DFT results

PET-OMAD-S (machine-learned potential) gives trigonal ordered In0.75Al0.25As0.25Sb0.75 (space group No. 156) (lattice parameters set to Ga3AlAsSb3 values) (remark: without LO-TO splitting) a maximum zone-center phonon frequency (no LO-TO splitting) of 362 1/cm.
DFT-PBEsol gives monoclinic Cd6 S1 Se3 Te2 (space group No. 5) a volume of 29.4 Å³/atom.
PET-OMAD-S (machine-learned potential) gives tetragonal Rh1 Ti2 (space group No. 139) (under biaxial strain of -1.2% in the (001) plane) (remark: without LO-TO splitting) a maximum zone-center phonon frequency (no LO-TO splitting) of 335 1/cm.
MACE-MPA-0 (machine-learned potential) gives SrZn2O3 (space group Immm) an incompressibility of 119 GPa.
DFT-r2SCAN predicts that In2GaTe2Se (space group P-3m1) (-1.5% biaxial strain in the (11-20) plane) has a length of lattice vector a of 4.204 angstrom, a length of lattice vector c of 10.22 angstrom, a density of 6.630 g cm⁻³, an average nearest-neighbour interatomic distance of 2.918 angstrom, a d_min(In–first shell) of 2.907 angstrom and a distance from In to its farthest first-shell neighbor of 3.045 angstrom.
LDA (VWN) gives rhombohedral Br1 Cl2 La1 (space group No. 166) a calculated min. direct gap of 2.805 eV.
SOGGA gives monoclinic Ag6 Au1 Cu2 Sn3 (space group No. 12) a density of states within about 0.4 eV of the Fermi energy of 0.301 states/eV per atom.
DFT-HSE06 predicts that cubic Ca2 O1 Sc6 (space group No. 225) has a calculated bandgap of 0.00 eV.
SG4 predicts that SrZrF6 (space group Fm-3m) has a ΔEf of -3.78 eV atom⁻¹.
PET-OMAD-S (machine-learned potential) gives monoclinic Ag1 Au4 In1 (space group No. 12) (ε = +1.6% along [001], all other strain components zero) a softest optical mode frequency at q = 0 (negative if unstable) of 51.00 1/cm.
DFT-r2SCAN predicts that CdSiN2 (space group I-42d) has an incompressibility of 193 GPa.
DFT-r2SCAN predicts that La4Ru4Si3Ge (space group I4mm) (at 1.5 GPa) has a ΔV/V0 of -2.250 %.
r²SCAN+D3(BJ) gives tetragonal H2 La1 O2 Y1 (space group No. 115) (1:1 superlattice) a static dielectric constant of 16.2.
TASK gives Si4C3Ge (space group P-43m) (at 16 GPa) a density of states within about 0.2 eV of the Fermi energy of 0.128 states/eV per atom.
DFT-HSE06 predicts that LiCuTe (space group F-43m) has a ΔEf of -0.66 eV atom⁻¹.
PBE0 predicts that tetragonal Ag1 Ga2 Li1 S4 (space group No. 121) has a calculated min. direct gap of 3.300 eV.